DFT results

## CoIn6 in P4/mmm, No. 123, neutral In-site vacancy (site 2 of 3), 28-atom supercell, In-rich conditions
BEEF-vdW results
remark: doubtful: it includes the strain energy of another functional's geometry
E_f: -0.1 eV

## ScPt2In in Fm-3m, No. 225, (1 1 0) surface plane, 4.6 Å thick
vdW-DF3-opt1 results
remark: doubtful: it includes the strain energy of another functional's geometry
surface energy per unit area: 1.3 J m⁻²

## MgRhCoSi in F-43m, (110) surface, 6.2 Å film
LDA results
remark: doubtful: it includes the strain energy of another functional's geometry
surface energy per unit area: 1.8 J m⁻²

## W6Ag in R-3, No. 148, (10-11) surface plane, 7.8 Å thick
PBEsol results
surface energy per unit area: 3.3 J m⁻²

## V3Ni2 in I4/mmm, (110) surface, 5.3 Å film
MACE-MPA-0 (machine-learned potential) results
surface energy per unit area: 2.6 J m⁻²

## A15 Cr3Rh in Pm-3n, Hf substituting for Rh, 12.5% Hf
PBEsol results
length of lattice vector a: 4.600 Å
average of the 12 shortest interatomic distances from the doping site: 2.644 Å
relative variation of the volume per atom: 1.762 %

## Rh2Pt in I4/mmm, (001) surface, 11.5 Å film
r²SCAN results
mean nearest-neighbor separation: 2.685 Å
film thickness t from the outermost nuclear positions: 9.565 Å
separation of the closest pair of atoms: 2.669 Å

## HfNb2Al2 in P4/mbm, No. 127, Ge replacing Al, 1 out of 12
r²SCAN results
ΔE_sub: -0.9 eV

## PtGaSi in P4/nmm, No. 129, neutral Ga-on-Si antisite defect, 24 atoms per supercell
HSE06 results
D(E) averaged from about 0.4 eV below to about 0.4 eV above EF: 0.297 states/eV per atom

## γ-GaSe, Sc replacing Ga (site 2 of 2), 1 out of 14
r²SCAN results
remark: doubtful: it includes the strain energy of another functional's geometry
ΔE_sub: -1.0 eV

## Hf3GeO8 in P2/m, No. 10, Zr replacing Hf (site 1 of 2), 1 out of 6
HSE06 results
calculated largest energy gap near the Fermi level: 4.253 eV
calculated highest occupied to lowest unoccupied eigenvalue gap: 4.253 eV

## HgPH3 in P2_1/m, No. 11, atomically thin sheet, 2-layer
rVV10 results
calculated min. direct gap: 2.591 eV

## Ag6Cu in R-3m, No. 166
PET-MAD-S 1.6 (machine-learned potential) results
lowest zone-center optical phonon frequency (negative if imaginary): 32.65 cm^-1

## Ca4Bi2AsPO12 in Cm, No. 8
r²SCAN results
K0: 72 GPa

## CuCd2GaS4 in Cm, No. 8
r2SCAN+D4 results
calculated largest energy gap near the Fermi level: 0.323 eV
calculated highest occupied to lowest unoccupied eigenvalue gap: 0.323 eV

## SrBiO2Br in P2_1/m, No. 11, Ti replacing Bi, 1 out of 6
r²SCAN results
ΔE_sub: -3.3 eV